crystal & symmetry & system & theory & remark & result \\
\hline
MgLaCuGa & #216 & In_Mg, 1/8 substitution & r2SCAN+rVV10+SOC & - & substitution energy -0.3 eV \\
CoPt2Al4 & P2/m & - & DFT-r2SCAN & - & density of states within about 0.4 eV of the Fermi level 0.195 states/eV per atom; energy of mixing from Pt3Al4 and Co3Al4 in the R-3m structure -10.28 meV/atom \\
PbO2(001) slab & #58 & film thickness 8.5 Å & MACE-MPA-0 (machine-learned potential) & doubtful & surface energy 1.2 J/m2 \\
Nb2NiSi2 & #71 & Ni_Nb[0], 35-atom supercell, referenced to the pure elements & r2SCAN+rVV10 & - & formation energy 2.6 eV \\
HfNiGe2 & #129 & Hf_Ni[0], 32-atom supercell, referenced to the pure elements & N12 & doubtful: it includes the strain energy of another functional's geometry & formation energy 1.0 eV \\
MgZn3S2Te2 & #156 & Al_Mg (next to 3 S and 1 Te), 1/6 substitution & DFT-HSE06 & - & calculated gap between filled and empty levels 0.000 eV \\
CsGaP & Immm & Si substituting for P, 1 in 10 & DFT (LDA) & - & density of states within about 0.4 eV of the Fermi level 0.260 states/eV per atom \\
RbK2Bi & #187 & Na_K (next to 3 Bi and 6 K), 1/12 substitution & DFT-HSE06 & - & calculated widest gap near the Fermi level 0.374 eV; calculated gap between filled and empty levels 0.374 eV \\
Ge4Si5C3 & #156 & - & DFT-r2SCAN & - & lattice constant a 3.492 Å; lattice constant c 18.07 Å \\
HfSnO4 & - & thin (001)-oriented layer, ≈10-Å-thick layer, indices in the ordered crystal's lattice basis & DFT-PBEsol & - & calculated smallest direct gap 2.338 eV \\
Tl4InI5 & #71 & - & PET-OMAD-S (machine-learned potential) & without LO-TO splitting & highest zone-center phonon 80 cm-1 \\
VPO5 & #129 & isolated sheet, 1 monolayer & rVV10 & - & electron effective mass 2.11 m_e \\
RhPd(10-10) slab & #164 & film thickness 9.4 Å & TM & - & work function 5.1 eV \\
Hf2InC(11-20) slab & #160 & film thickness 4.9 Å & DFT-PBEsol & - & density of states within about 0.2 eV of the Fermi level 0.771 states/eV per atom \\
Y6RuSb2 & #189 & - & DFT-PBEsol & - & volume 26 Å³/atom \\
HfNb2Ge & - & thin (001)-oriented layer, thickness: approx. 8 Å, indexing: ordered cell, substitution: V for outermost Nb & HSE12s & - & calculated band gap 0.0 eV \\